First-principles data

delta-Pd2Al3 (P-3m1) (at p = 3 GPa) was studied in r2SCAN meta-GGA, where its volume change equals -2.007 %.
Within DD-RSH-CAM, InSbSSe2 (P3m1) (+1.5% shear strain between [11-20] and [1-100]) is found to have a theoretical bandgap energy of 0.77 eV.